compound & space group & case & functional & remark & m_e* [m0] & measured \\
\hline
WMoSeSTe2 & P3m1 & +0.8% uniaxial strain along [11-20] & LDA & doubtful & 0.90 & - \\
triclinic Li4TeO5 & P-1, no. 2 & under biaxial strain of -4.5% in the (010) plane, other dimensions fixed & GGA-PBEsol & - & 0.74 & - \\
rhombohedral BiSb3Se3Te3 & R3m, no. 160 & - & PBE+D3 & doubtful: the gap is so narrow that the bands may be inverted & 0.10 & - \\
AlCl3 & - & two-dimensional structure, under an in-plane biaxial strain of +2% & GGA-PBEsol & doubtful & 0.61 & - \\
Zn5S2Se3 & I-4m2 & - & WC & - & 0.11 & - \\
tetragonal BaCaLuAsO6 & P4_2/mmc, no. 131 & (001)-plane biaxial strain: +1% & GGA-PBE & - & 0.37 & - \\
trigonal ordered AlSe0.25S0.75 & P3m1, no. 156 & at the lattice parameters of Ga4SeS3 & GGA-PBEsol & - & 0.48 & - \\
La3Al3N2O6 & Cm & +1.5% uniaxial strain along [010] & GGA-PBEsol & - & 0.46 & - \\
monoclinic CdSnGe2O7 & C2, no. 5 & uniaxial strain ∥ [100]: +2%, transverse dimensions constant & r²SCAN & - & 0.26 & - \\
tetragonal K2SnCl6 & P4/mnc, no. 128 & under uniaxial strain of -3% in the [001] direction & LDA & - & 0.50 & - \\
Ta2O5 & Cmmm & - & GGA-PBEsol & doubtful & 0.41 & - \\
trigonal In3GaSe3S & P3m1, no. 156 & at 2 GPa & PBEsol+D3 & - & 0.07 & - \\
trigonal Li2BiGaO4 & P-3m1, no. 164 & - & LDA & - & 0.30 & - \\
tetragonal Ba4Zr3SnO12 & P4/mmm, no. 123 & - & vdW-DF-cx & - & 0.58 & - \\
rhombohedral ordered AlAs0.5Sb0.5 & R3m, no. 160 & - & GGA-PBE & - & 0.09 & - \\
RbNaLi2O2 & Pmn21 & -1.2% uniaxial strain along [001] & GGA-PBEsol & - & 0.45 & - \\
cubic Cs2InBiF6 & Fm-3m, no. 225 & - & GGA-PBEsol & - & 0.41 & - \\
rhombohedral MgGeO3 & R32, no. 155 & - & r²SCAN & - & 0.33 & - \\
LuSc3O6 & R3 & - & revPBE & - & 1.97 & - \\
10H-SiC & P3m1, no. 156 & at 15 GPa & GLLB-SC & - & 0.47 & SiC (phase not stated) at ambient pressure: electron mass = 0.6 m_e \\
hexagonal Sc3V3N8 & P-6, no. 174 & - & r²SCAN & - & 2.05 & - \\
tetragonal ordered CdS0.5Se0.5 & P-4m2, no. 115 & - & LDA & - & 0.06 & - \\
triclinic SiPCl & P1, no. 1 & under uniaxial strain of +1.6% in the [001] direction & GLLB-SC & doubtful & 0.98 & - \\
hexagonal Zn4InScO7 & P6_3/mmc, no. 194 & - & GGA-PBE & - & 0.21 & - \\
orthorhombic Pb2ZrTiO6 & Pmm2, no. 25 & - & LDA & doubtful & 0.96 & - \\
monoclinic ordered Sn0.125Si0.875C & Cm, no. 8 & - & TPSS & doubtful & 0.35 & - \\
orthorhombic CdHgPBr & Pmm2, no. 25 & at 2 GPa & GGA-PBEsol & - & 0.15 & - \\
orthorhombic LiBiTeO6 & Imma, no. 74 & - & GGA-PBEsol & - & 0.37 & - \\
ferroelectric orthorhombic HfO2 & - & under biaxial strain of +2% in the (001) plane, other dimensions fixed & GGA-PBE & - & 1.89 & - \\
InGa3Se3S & P3m1 & -2% biaxial strain in the (0001) plane & r2SCAN+rVV10 & doubtful & 0.46 & - \\
Ca3SnBr8 & P3m1 & - & LDA & - & 0.48 & - \\
Cu4Br3Cl & Pm-3m & - & GFN1-xTB (tight binding) & - & 0.25 & - \\